| compound | symmetry | case | functional | remark | result |
|---|---|---|---|---|---|
| hexagonal Ru | P63/mmc | indium impurity atom on the (0001) facet, unreconstructed vicinal (01-19) surface, close-packed A-type step (square microfacet), alternating A and B steps, average terrace width 10.5 Å, one In per 8.1 Å of step length, relative to In substituting for a surface-layer Ru atom at the terrace center | RPBE on rescaled PBEsol geometries | not checked against measurements | site energy for substitution of a step-edge Ru atom -0.26 eV; site energy for substitution of a top-layer Ru atom at the foot of the step 0.70 eV; energy of the adatom site at the step, with the extra Ru atom at its bulk chemical potential -0.23 eV; energy of the terrace adatom site, with the extra Ru atom at its bulk chemical potential 0.55 eV |
| cubic AlP | F-43m | interstitial Na atom at an intrinsic stacking fault (ISF) on (111), +1 charge state, referenced to its preferred bulk site on the energetically favored side of the polar fault | HSE06 on r2SCAN geometries (VASP) | not checked against measurements; uncertain by about 0.005 eV from the potential step across the fault | defect site energy at a distance of 1.5 Å from the central plane of the fault in the cation-face direction (coordination: 3 P, 3 Al) -0.592 eV |
| cubic InSb | F-43m | substitutional Cd on the In site at the (111) intrinsic stacking fault, net charge -1, measured from its energy in the bulk on whichever side of the polar fault is lower in energy | PBEsol on rescaled r2SCAN geometries (VASP) | not checked against measurements; uncertain by about 0.005 eV from the potential step across the fault | relative energy of the site with local hexagonal stacking 0.5 Å from the fault midplane on the cation-face side 0.016 eV; segregation energy E_seg (negative if favourable) in locally hexagonal stacking, 3.3 Å from the fault centre on the anion-face side 0.001 eV |
| cubic Al | Fm-3m | substitutional La on the Al site at the (111) intrinsic stacking fault, bulk site taken as the zero of energy | RPBE on rescaled r2SCAN geometries (VASP) | not checked against measurements | segregation energy in a hexagonally stacked layer 1.2 Å from the fault centre -0.417 eV; E_seg (cubic stacking, 3.5 Å from the fault midplane) -0.192 eV |
| cubic Au | Fm-3m | substitutional Se on the Au site at the (111) intrinsic stacking fault, bulk site taken as the zero of energy | RPBE on rescaled r2SCAN geometries (VASP) | not checked against measurements | segregation energy in a hexagonally stacked layer 1.2 Å from the fault centre -0.082 eV; E_seg (cubic stacking, 3.6 Å from the fault midplane) -0.045 eV |
| cubic InP | F-43m | substitutional C on the In site at the (111) intrinsic stacking fault, net charge +1, measured from its energy in the bulk on whichever side of the polar fault is lower in energy | HSE06 on r2SCAN geometries (VASP) | not checked against measurements; uncertain by about 0.005 eV from the potential step across the fault | relative energy of the site with local hexagonal stacking 0.4 Å from the fault midplane on the cation-face side 0.018 eV; segregation energy E_seg (negative if favourable) in locally hexagonal stacking, 3.0 Å from the fault centre on the anion-face side 0.088 eV; site energy at 3.9 Å from the fault center toward the cation face (cubic stacking) -0.030 eV |
| cubic Si | Fd-3m | interstitial H atom at a coherent twin interface on the (111) plane, q = +1, with respect to the lowest-energy site in the bulk | HSE06 on r2SCAN geometries (VASP) | not checked against measurements | site energy at 0.0 Å from the fault center with 2 Si neighbors -0.051 eV |
| cubic Ge | Fd-3m | As_Ge at the ESF on the (111) plane, charge state +1, relative to its bulk site | PBEsol on rescaled r2SCAN geometries (VASP) | not checked against measurements | E_seg (cubic stacking, 1.2 Å from the fault midplane) -0.010 eV; segregation energy in a hexagonally stacked layer 2.0 Å from the fault centre -0.033 eV |